an N vacancy near the interface of Si3N4 on the polar faces of Al0.25Ga0.75N (5.0 Å into the amorphous Si3N4 from interface 1, the metal face, (0001), of Al0.25Ga0.75N against Si3N4, at a site bonded to 3 Si) was studied in DFT-HSE06 (remark: one site in one model; includes a wider rearrangement of the stack; this method missed its lab check), where its trap energy E_T − E_v in Al₀.₂₅Ga₀.₇₅N band-edge reference, vertical transition +1 → 0 equals 3.91 eV, its E(q = 0, geometry of q = +1) − E(q = 0, relaxed geometry) equals 1.29 eV, its trap energy E_T − E_v in Al₀.₂₅Ga₀.₇₅N band-edge reference, vertical transition 0 → +1 equals 1.55 eV, its E(q = +1, geometry of q = 0) − E(q = +1, relaxed geometry) equals 1.07 eV and its offset ΔQ of the potential energy minima in the configuration coordinate diagram, +1/0 equals 3.0 amu^½ Å.
aluminum vacancy (V_Al) in the vicinity of the Al₂O₃/Al₀.₂₅Ga₀.₇₅N(0001) interface (3.4-Å depth in Al₀.₂₅Ga₀.₇₅N relative to interface 1, (0001) (Ga-polar) Al₀.₂₅Ga₀.₇₅N face adjoining Al₂O₃, bonded to 4 N atoms) was studied in DFT-HSE06 (remark: one site in one model; a broken-symmetry spin state; this method missed its lab check), where its trap energy E_T − E_v in Al₀.₂₅Ga₀.₇₅N band-edge reference, vertical transition +1 → 0 equals 1.31 eV, its E(q = 0, geometry of q = +1) − E(q = 0, relaxed geometry) equals 0.47 eV, its trap energy E_T − E_v in Al₀.₂₅Ga₀.₇₅N band-edge reference, vertical transition 0 → +1 equals 0.23 eV, its E(q = +1, geometry of q = 0) − E(q = +1, relaxed geometry) equals 0.62 eV and its offset ΔQ of the potential energy minima in the configuration coordinate diagram, +1/0 equals 1.7 amu^½ Å.
Within DFT-HSE06, an Al vacancy near the interface of SiO₂ on the polar faces of Al₀.₂₅Ga₀.₇₅N (5.8 Å from interface 1 toward the Al₀.₂₅Ga₀.₇₅N bulk, metal-polar (0001) Al₀.₂₅Ga₀.₇₅N/SiO₂ boundary, bonds to 4 N) (remark: one site in one model; a metastable level; a broken-symmetry spin state; this method missed its lab check) is found to have a trap energy E_T − E_v in Al₀.₂₅Ga₀.₇₅N band-edge reference, vertical transition +1 → 0 of 1.31 eV, an E(q = 0, geometry of q = +1) − E(q = 0, relaxed geometry) of 0.40 eV, a trap energy E_T − E_v in Al₀.₂₅Ga₀.₇₅N band-edge reference, vertical transition 0 → +1 of 0.34 eV, an E(q = +1, geometry of q = 0) − E(q = +1, relaxed geometry) of 0.56 eV and an offset ΔQ of the potential energy minima in the configuration coordinate diagram, +1/0 of 2.3 amu^½ Å.